{"formula": "SnPtSe₄", "case": "freestanding sheet", "xc": "SCAN", "ionization energy [eV]": 5.71}
{"formula": "ZrSnS₄", "case": "freestanding sheet", "xc": "GGA-PBE", "ionization energy [eV]": 6.60}
{"formula": "WMoO6", "case": "sheet", "xc": "HSE", "remark": "doubtful", "ionization energy [eV]": 8.97}
{"formula": "GaTe", "case": "freestanding sheet", "xc": "GGA-PBEsol", "ionization energy [eV]": 5.35}
{"formula": "HfZrSe₄", "case": "freestanding sheet, -3% uniaxial strain along a shortest lattice vector", "xc": "LDA", "ionization energy [eV]": 5.45}
{"formula": "Ga₃Te₂Se", "case": "freestanding sheet", "xc": "RPBE", "remark": "doubtful", "ionization energy [eV]": 5.15}
{"formula": "InGaS3", "case": "sheet, on the lattice of InGaSe3", "xc": "GGA-PBE", "remark": "doubtful", "ionization energy [eV]": 7.06}
{"formula": "Ge₂SSe", "case": "freestanding sheet", "xc": "GGA-PBEsol", "ionization energy [eV]": 4.42}